[optB86b-vdW] MnCu₃KS₄ (space group P-43m, No. 215): DOS within ~0.2 eV of EF = 0.602 states/eV per atom, spin polarisation near the Fermi level = 100 %, largest local magnetic moment (spin contribution) = 2.661 μ_B
[LDA] CrCl₃, 2D slab, +3% biaxial strain in its plane: ionization potential (IP) = 6.5 eV
[PBE] RhCoAl2 (space group P4/mmm): DOS within ~0.2 eV of EF = 0.336 states/eV per atom, Fermi velocity averaged over the Fermi surface = 3.739 10⁵ m/s, spin polarisation near the Fermi level = 29.65 %, largest local magnetic moment (spin contribution) = 0.322 μ_B
[PBE+U] VBiCd₂O₆ (space group Cmc2₁, No. 36): largest local magnetic moment (spin contribution) = 0.000 μ_B